Calculations on a surface Ni atom (bonded to 6 Al and 4 Ni, and to Ga of the adsorbate; 0.2 Å below the adsorbate-free surface's top heavy atom; one of 2 alike) beside reacted GaMe3 (split into C2H6Ga (on Ni) and CH3 (on Al and Ni)) on bare NiAl(110) (coverage 1.08 per nm²) with r2SCAN+rVV10 (remark: other products may be lower) yield a min. Ni-Al bond distance of 2.39 Å, a d_max(Ni–Al) of 2.50 Å, a Ni-Ni bond length (min) of 2.74 Å, a largest bond length d(Ni–Ni) of 2.93 Å and a distance from surface Ni to the bonded Ga atom of the adsorbate of 2.54 Å.